First-principles data

Formula & Symmetry & Case & Theory & Remark & Result \\
\hline
diamond cubic silicon & - & (H_i–S_Si) defect complex, charge 0, spin 1/2, about C3v symmetry, nucleus: H with 1 Si at 1.52 Å, part of the defect, 5.9 Å from the atom with the most spin & PBEsol on HSE06 geometries & the cell is far too small for this state & isotropic component of the ¹H hyperfine tensor 7.03 MHz; electron–nuclear dipolar coupling A_dip of ¹H (A∥ = A_iso + 2A_dip) 0.10 MHz; Voronoi atomic spin population ρ 0.004 electrons \\
the aqueous cleavage of the Si-Cl bond of Si(SiH3)3-Cl (a cluster model of silicon after a halogen's etch) by HF2⁻ & - & 4 further explicit waters, etchant at 1 mol/L, associative path & ωB97M-V/C-PCM//B3LYP-D4 & this method missed its lab check; no saddle was found, so a constrained structure stands in for it & relative Gibbs energy of TS1 (Si-F formation, 25 °C, separated reactants taken as zero) 20.0 kJ mol⁻¹; ΔG(isolated reactants → transition state 2) for cleavage of the Si–Cl bond at 25 °C -20.3 kJ mol⁻¹ \\
rearranged form of fluorinated monoclinic HfO2(-111), with F, then modified (O replaced by 2 F: 1.5 per nm²) & - & recoil ejection of HfF5 from the surface, HfF5 with its bridging ligands kicked collectively along the outward normal, 2 Hf–O + 1 Hf–F + 5 F–Hf bonds to the surface, Hf depth 3.77 Å below the top atom, cell area 1.31 nm², 0 K & RPBE on r2SCAN geometries & not checked against measurements & energy cost of removing a neutral HfF5 group with both fragment and surface held rigid 11.76 eV \\
amorphous Ga-Zn-O with Ga:Zn = 2:1 & - & Zn atom (bonded to 4 O; 3.84 Å from the defect) at interstitial H (charge -1; as H on metal; nearest metals Ga at 1.5 Å, Ga at 2.6 Å, Ga at 2.8 Å, Ga at 3.1 Å and Zn at 3.1 Å) & r²SCAN & such values missed their lab check; a learned potential made the glass; usually not the lowest form at this charge; includes a lasting rearrangement of the glass & ⁶⁷Zn NQCC (C_Q) 21.8 MHz; asymmetry parameter of the nuclear quadrupole interaction 0.75 \\
h-boron nitride & P6_3/mmc & (N_B–Al_B) defect complex, at the measured lattice, charge +2, C1 symmetry, atom: the defect's N, with 3 N as neighbours & r²SCAN & - & Einstein wavenumber ν̃_E in the stiffest direction with the remaining atoms held fixed 1164 cm^-1; second-highest vibrational wavenumber from the single-atom partial Hessian (all other atoms frozen) 1059 cm^-1; Einstein wavenumber along the softest principal axis (all other atoms fixed) 612 cm^-1 \\
gaseous CH2ClI & - & name: chloroiodomethane & binary-encounter-Bethe (BEB) theory on G0W0 levels//ωB97X-D3(BJ) & not checked against measurements & total electron-impact ionization cross section Q_ion(12 eV) 0.870 Å²; total electron-impact ionization cross section Q_ion(15 eV) 2.65 Å²; total electron-impact ionization cross section Q_ion(20 eV) 5.45 Å²; total electron-impact ionization cross section Q_ion(30 eV) 9.03 Å²; total electron-impact ionization cross section Q_ion(50 eV) 11.4 Å²; total electron-impact ionization cross section Q_ion(70 eV) 11.6 Å² \\
In2O3 with an amorphous structure & - & O atom (neighbours In at 2.06 Å (which has 5 O), In at 2.17 Å (6 O), In at 2.20 Å (4 O); 2.69 Å from the defect) at an O vacancy with one H 2.8 Å away (charge -1; as H on metal; the missing O was bonded to 4 In; the metals nearest to the vacant site are In at 1.8 Å, In at 2.1 Å, In at 2.1 Å, In at 2.6 Å and In at 3.7 Å) & LAK on r2SCAN geometries & such values missed their lab check; a learned potential made the glass; it may ionize in a larger cell; metals trap two of the electrons, and in HSE06 such forms are almost never as stable as charge +1 & oxygen-17 quadrupolar coupling C_Q 3.33 MHz; asymmetry parameter of the nuclear quadrupole interaction 0.05 \\
amorphous Ga-Zn-O with Ga:Zn = 1:1 & - & O atom (bonded to 1 Ga and 2 Zn; 3.90 Å from the defect) at interstitial H (charge +1; as a hydroxyl; nearest metals Zn at 2.3 Å, Zn at 2.4 Å, Zn at 2.4 Å, Zn at 2.6 Å and Ga at 3.6 Å) & r²SCAN & not checked against measurements; a learned potential made the glass; without the cell's charged background, about 0.2 eV higher per unit of positive charge; with the core hole its sign may differ & O 1s binding energy shift in the initial-state approximation, relative to the O mean in the pristine film -0.04 eV; initial-state O 1s core-level binding energy shift relative to the same atom in the defect-free structure -0.03 eV \\
clean monoclinic ZrO2(-111) slab & - & I atom (in I3Ti; bonded to Ti, and to Zr of the surface) of reacted TiI4 (split into I3Ti (on O and Zr) and I (on Zr)), coverage 0.75 × 10¹⁴ cm⁻² & r2SCAN ΔSCF on r2SCAN+rVV10 geometries & not checked against measurements; other products may be lower & core-level I 3d5/2 binding-energy shift (relative to I bonded to Ti in gaseous titanium tetraiodide) -1.60 eV; initial-state part of the I 3d5/2 shift (relative to I bonded to Ti in gaseous titanium tetraiodide) -0.60 eV; final-state (screening) part of the I 3d5/2 shift (relative to I bonded to Ti in gaseous titanium tetraiodide) -1.00 eV \\
threefold-coordinated Ge defect (bonded to three Ge) to which F is added, near the interface of SiO2 on (001)-oriented Ge & - & Ge side of interface 2, d = 1.0 Å & r²SCAN & one site in one model; shallow levels aren't counted; a lower structure may be missing & defect charge stable across the Ge bandgap 0.00 e \\
amorphous Ga-Zn-O with Ga:Zn = 1:2 & - & O atom (bonded to 1 Ga and 3 Zn; 3.36 Å from the defect) at an O vacancy holding one H (charge -1; as H on metal; the missing O was bonded to 1 Ga and 3 Zn; nearest metals Zn at 1.7 Å, Ga at 1.9 Å, Zn at 1.9 Å, Zn at 2.0 Å and Zn at 3.5 Å) & LAK on r2SCAN geometries & such values missed their lab check; a learned potential made the glass; it may ionize in a larger cell; metals trap two of the electrons, and in HSE06 such forms are almost never as stable as charge +1 & oxygen-17 quadrupolar coupling C_Q -2.16 MHz \\
clean InAs(001)-(2×4)β2 & - & reaction Zn(C2H5)2(g) → ZnC2H5* + C2H5* (dissociative adsorption) at the two atoms of one dimer (bare As and bare As), top-dimer site, 2.96 nm² simulation cell & r2SCAN+rVV10 & - & length of the newly formed Zn-As bond in the product 2.41 Å; length of the newly formed C-As bond in the product 2.00 Å \\